At the r²SCAN+rVV10 level, a film of copper dialuminide (110) on cubic carbon(100) (remark: this method failed a lab check: work of separation) shows a work of separation of 3.21 J/m².
According to r²SCAN+rVV10, gold(111)/Ti-terminated 211 MAX-structured Ti2AlN(0001) (remark: this method failed its lab check) has a work of separation of 4.64 J/m², a work of adhesion (at most twice the metal's surface energy) of 2.45 J/m² and a contact angle of 0 degrees.
At the r²SCAN+rVV10 level, a film of cesium oxide (0001) on calcium orthostannate (010) shows a work of separation of 0.59 J/m², a shortest distance across of 2.26 Å and an interface dipole of -1.58 eV.
According to r²SCAN+rVV10, a film of hexagonal molybdenum ditelluride (0001) on aluminum antimonide (110) has a work of separation of 0.23 J/m², a shortest distance across of 3.78 Å and an interface dipole of 0.02 eV.
At the r²SCAN+rVV10 level, Pm-3m FeCo(110) on R-3m Bi2Se3(0001) (remark: this method failed a lab check: work of separation) shows a work of separation of 1.55 J/m².
At the r²SCAN+rVV10 level, Pnma Ni2Si(100) on C2/m Lu2Si2O7(110) (remark: this method failed a lab check: work of separation) shows a work of separation of 1.40 J/m².
According to r²SCAN+rVV10, a film of nickel disilicide (111) on platinum(111) has a work of separation of 4.09 J/m², a shortest distance across of 2.24 Å and a contact potential of -1.20 eV.
According to r²SCAN+rVV10, a film of AlGaAs2(100) [zincblende (110)] on copper indium diselenide (110) has a work of separation of 1.52 J/m², a shortest distance across of 2.35 Å and an interface dipole of 0.00 eV.
At the r²SCAN+rVV10 level, a film of monoclinic alumina(100) on zinc phosphide (001) shows a work of separation of 0.38 J/m², a shortest distance across of 2.17 Å and an interface dipole of -0.80 eV.
According to r²SCAN+rVV10, Cmc21 Y3GaO6(110) on Fm-3m GeTe(110) has a work of separation of 0.67 J/m², a shortest distance across of 1.95 Å and an interface dipole of -1.82 eV.
According to r²SCAN+rVV10, a film of actinium bromide (10-11) on potassium lutetium sulfide (10-14) has a work of separation of 0.44 J/m², a shortest distance across of 2.86 Å and an interface dipole of 0.72 eV.
According to r²SCAN+rVV10, a film of zirconium nitride (100) on nickel subsulfide (10-11) has a work of separation of 2.03 J/m², a shortest distance across of 1.95 Å and a contact potential of -2.61 eV.